{"compound": "ZnMgO₂", "space_group": "Cm, No. 8", "system": "44% unlike-species pairs, Cm ordering", "method": "DFT (PBEsol)", "density [g/cm³]": 4.261, "mean distance to the nearest neighbour [Å]": 1.969, "lattice constant a [Å]": 11.77, "lattice constant b [Å]": 3.268, "lattice constant c [Å]": 7.621, "β of the conventional cell [°]": 103.9}
{"compound": "Ga₃AlN₄", "space_group": "Cc, No. 9", "method": "DFT (PBEsol)", "density [g/cm³]": 5.446, "mean distance to the nearest neighbour [Å]": 1.917, "lattice constant a [Å]": 6.325, "lattice constant b [Å]": 10.96, "lattice constant c [Å]": 6.035, "β of the conventional cell [°]": 121.6}
{"compound": "Ni₇Ru₂Fe₂Mn", "space_group": "Pmmm, No. 47", "method": "DFT (PBE)", "density [g/cm³]": 9.250, "mean distance to the nearest neighbour [Å]": 2.515, "lattice constant a [Å]": 3.575, "lattice constant b [Å]": 3.657, "lattice constant c [Å]": 10.70, "mean distance from the Ru site to its 12 nearest neighbours [Å]": 2.558}
{"compound": "AgLuF₄", "space_group": "R3̄m, No. 166", "method": "DFT (PBE)", "density [g/cm³]": 6.631}
{"compound": "VBiP₂Br₂", "space_group": "P6̄m2, No. 187", "method": "PBE+D3(BJ)", "density [g/cm³]": 5.613, "mean distance to the nearest neighbour [Å]": 2.672, "lattice constant a [Å]": 3.627, "lattice constant c [Å]": 12.51, "mean distance from the Bi site to its 6 nearest neighbours [Å]": 3.055}
{"compound": "Ti₂LaKO₆", "space_group": "Amm2, No. 38", "method": "DFT (PBEsol)", "density [g/cm³]": 5.207, "mean distance to the nearest neighbour [Å]": 2.076, "lattice constant a [Å]": 7.803, "lattice constant b [Å]": 5.497, "lattice constant c [Å]": 5.498, "mean distance from the La site to its 5 nearest neighbours [Å]": 2.625}
{"compound": "Zr3TaTi4Si8", "space_group": "Pmm2", "method": "DFT (PBE)", "density [g/cm³]": 5.619, "mean distance to the nearest neighbour [Å]": 2.644, "lattice constant a [Å]": 3.739, "lattice constant b [Å]": 7.642, "lattice constant c [Å]": 9.007, "mean distance from the Ta site to its 12 nearest neighbours [Å]": 2.827}
{"compound": "PdSe", "space_group": "Fm3̄m, No. 225", "method": "r2SCAN meta-GGA", "density [g/cm³]": 8.489, "mean distance to the nearest neighbour [Å]": 2.627, "lattice constant a [Å]": 5.254, "shortest distance from Pd to another atom [Å]": 2.627, "observed": "PdSe (P42/m): density 7.8 g/cm³"}